Calculated properties

Formula; Space group; Theory; Result
BaRuO4Br; C2/m, No. 12; r2SCAN shifted to the HSE06 gap; "index of refraction for b-polarized light (589 nm) 1.69; principal refractive index at 589 nm (5° from a) 1.75; refractive index approximately perpendicular to (001) at a wavelength of 589 nm 2.06"
ZrTiW4; F-43m; r²SCAN; heat of formation -0.04 eV atom⁻¹